First-principles data

HSE06 gives Sc4Sn3O12 (P-1) a computed E_g of 4.86 eV. r2SCAN gives Mo2Si (I4/mcm) an atomic volume of 14.4 Å^3/atom. r2SCAN gives the (110) face of Ga2Nb2GeSi (Amm2) a surface energy of 1.62 J m⁻². r2SCAN gives BeMn15Ca7BaP16 (P3m1) a largest local moment of 3.95 μ_B and an energy change from FM to the most stable non-FM ordering of -386 meV per magnetic atom.